Simulation summary

| Formula | Space group | Functional | Maximum zone-centre phonon frequency ω$_{max}$ of the modelled cell [1/cm] | ΔE$_{mix}$ vs. R$\bar{3}$m Bi and R$\bar{3}$m Sb [meV per atom] |
|---|---|---|---|---|
| BiSb | R3m | DFT (r2SCAN) | 137.9 | -10.54 |